Calculated properties

We ran r2SCAN+rVV10 on K$_{2}$Cd$_{2}$OSe$_{2}$ (C2/m, #12) (ε$_{biax}$ = -3% in the (010) plane) and found that its energy relative to the unstrained cell is 8.062 meV/atom and its mean in-plane stress, positive in tension is -1.804 GPa.